DFT results

With ωB97M-V//r²SCAN+rVV10, we obtain for the reaction O-H* + Ru(tmm)(CO)3 → O-Ru(CO)3(tmm·H)* (Ru(tmm)(CO)3 = tricarbonyl(trimethylenemethane)ruthenium) at a full inhibitor layer of butyl(dimethylamino)dimethylsilane (bound by SiMe2(nBu)(NMe2) + H* → SiC6H15* + C2H7N; 2.1 per nm²), less one molecule per cell, on amorphous SiO2 with 4.1 OH per nm² (1.45 nm² cell) (remark: not checked against measurements; from a constrained structure, not a true saddle; one patch of a glass that a learned potential made; the slab has a lower form) a transition-state energy referenced to the reactants at infinite separation of 0.74 eV, an activation barrier relative to the adsorbed state of 1.48 eV and a change in transition-state energy due to the inhibitor (inhibited − uninhibited, most favorable site on each) of 0.61 eV. Calculations on Pca2₁ ZrO2 with 3.12% Gd on cation sites and 1.56% F on anion sites (stress-free, one quasi-random Zr31GdO63F cell, uniform polarization reversal with the polar and spacer layers swapping roles) with PBEsol (remark: not checked against measurements) yield a polarisation switching barrier of 46.7 meV per formula unit, an energy difference between the reversed and initial states at fixed dopant positions of 15.8 meV per formula unit and a P_sp (half the switching charge along c) of 52.8 μC/cm2. Calculations on gaseous GeCl3(SMe) (name: trichloro(methanethiolato)germane) with ωB97X-D3(BJ) yield a ZPE of 1.208 eV. Calculations on the ligand transfer F* + Ga(NMe2)3 → NMe2* + GaF(NMe2)2, which hands NMe2 to a top Hf atom (originally bonded to 5 F and 1 O) on amorphous HfO2 with 6.7 F/nm² (1.19 nm² cell) with RPBE//r²SCAN+rVV10 (remark: not checked against measurements; one patch of a glass that a learned potential made; the surface is metastable, as it has a lower form) yield an adsorption energy E_ads prior to reaction, with negative values for exothermic adsorption of -0.30 eV, a reaction energy with products still adsorbed, relative to the separated reactants of 0.48 eV and a ΔE_rxn (separated reactants → separated products, lowest-energy surface configuration found) of 0.44 eV. With HSE06, we obtain for Al on Zn's site near the interface of amorphous Al2O3 on amorphous InGaZn4O7 (2.3 Å into the amorphous InGaZn4O7 from interface 1) (remark: one site in one model; shallow levels aren't counted) a thermodynamically stable charge state for all Fermi levels in the gap of amorphous InGaZn4O7 of 1 e. Calculations on polar orthorhombic (Pca21) ZrO2 ((111) film at +2% biaxial strain, single domain, axis 1 the long one and 3 along the polarization as counted from fluorite) with PBEsol (remark: not checked against measurements) yield a piezoelectric tensor component e33 of -1.53 C/m2, a piezoelectric tensor component e31 of -2.42 C/m2, a piezoelectric tensor component e32 of -2.03 C/m2, a piezoelectric tensor component e15 of -0.41 C/m2 and a piezoelectric tensor component e24 of 0.82 C/m2. With LC-ωPBE-D3(BJ)/SMD//B3LYP-D4, we obtain for the aqueous cleavage of the Si-As bond of Si(OH)3-AsH2 (a cluster model of arsenic-doped silicon) by HF2⁻ (3 further explicit waters, etchant at 1 mol/L, associative path) (remark: this method missed its lab check; in ωB97M-V/SMD it lies below a neighboring minimum, so is no barrier from that side) a ΔG‡(TS2) with respect to the separated reactants for Si–As bond scission at 25 °C of 49.9 kJ mol⁻¹ and a ΔG‡ for H transfer via TS3 measured from the separated reactants at 25 °C of 22.3 kJ mol⁻¹. With r²SCAN+rVV10, we obtain for the reaction Si (adatom) + Ga (top layer) → Si (top layer) + Ga (adatom) (incorporation of an adatom) on clean GaAs(110) (1.35 nm² cell) a mean length of the bonds between the silicon adatom and neighbouring substrate atoms of 2.47 angstrom and an average distance from the top-layer Si atom to its bonded host neighbors of 2.45 angstrom. With rev-vdW-DF2 with HSE06 band edges, we obtain for W_i in tetragonal PTO (space group P4mm, #99) (with the pure elements as reservoirs) (remark: a lower state may be missing; an unsure finite-size correction; the guest may have taken a host atom's site; not checked against measurements) a formation energy ΔE_f with the Fermi level at the center of the bandgap of 2.09 eV and a lowest-formation-energy charge state at midgap of 6 e. With HSE06 on r²SCAN geometries, we obtain for an In atom (neighbours O at 2.02, 2.09, 2.10, 2.19 and 2.29 Å; nearest metal In at 3.22 Å; 2.44 Å from the defect) at an O vacancy (charge +2; the missing O was bonded to 1 In and 2 Ga; nearest metals Ga at 2.1 Å, In at 2.4 Å, Ga at 2.6 Å, In at 3.3 Å and In at 3.3 Å) in amorphous In-Ga-O with In:Ga = 2:1 (remark: such values missed their lab check, which had only other elements; a learned potential made the glass) a ¹¹⁵In NQCC (C_Q) of -330 MHz and an electric-field-gradient (EFG) asymmetry η of 0.51. With r²SCAN+rVV10, we obtain for pentakis(dimethylamido)tantalum adsorbed on a full inhibitor layer of aniline (bound by aniline → C6H6N* + ½ H2; 1.9 per nm²) on bare Ru(0001) (1.57 nm² cell) a minimum H(molecule)–Ru(surface) distance of 2.96 angstrom, a precursor Ta height above the top non-hydrogen atom of the undisturbed layer of 3.7 angstrom and a Bader charge of the adsorbate of -0.02 e. Calculations on the Σ37 (610)[001] symmetric tilt grain boundary in CsCl-type IrAl with PBEsol + SOC + Landauer transport (remark: the same calculation in r2SCAN missed its lab check on pure metals' clean boundaries) yield a specific resistance of 4.70 fΩ m², an average electron reflection coefficient of 60.1 % and a Landauer conductance per unit cross-sectional area of 0.1277 ×10¹⁵ S/m². Calculations on the reaction GeCl2(g) → GeCl2* (addition to dangling bonds; the Ge atom bridges the two sites) at the two atoms of one dimer (bare Si and bare Si) on otherwise H-covered Si(001)-2×1 (2.36 nm² cell) with rev-vdW-DF2//r²SCAN+rVV10 (remark: not checked against measurements; one of the step's bonds has already formed) yield an E_ads of the unreacted molecule (negative = bound) of -2.09 eV. With RPBE//r²SCAN+rVV10, we obtain for the removal of one surface atom as Cu(g) on initially bare Cu(111), after adsorbing 6.1 N per nm² (0.66 nm² cell) (remark: not checked against measurements; a rebuilt layer, which a real surface needn't reach; an upper bound) a removal energy at the easiest site found, with any ligands taken from the surface of 2.33 eV. Calculations on the gas-phase reaction GaCl2(O2CH) → GaHCl2 + CO2 with transition-state theory on ωB97M(2)//PBE0-D3(BJ) (remark: not checked against measurements) yield a log10 k_uni (s⁻¹) in the high-pressure limit at 200 °C of -5.0, a log10 k_uni (s⁻¹) in the high-pressure limit at 300 °C of -1.8 and a log10 k_uni (s⁻¹) in the high-pressure limit at 400 °C of 0.5. With r²SCAN, we obtain for antipolar orthorhombic (Pbca) Hf0.5Zr0.5O2 (clamped to the polar phase's (111) plane at -2% biaxial strain, in its own lowest orientation, one quasi-random Hf16Zr16O64 cell) (remark: not checked against measurements) a smallest pseudocubic lattice constant of 4.996 angstrom, a pseudocubic lattice parameter b_pc, with a_pc ≤ b_pc ≤ c_pc of 5.045 angstrom and a longest pseudocubic lattice constant of 5.213 angstrom.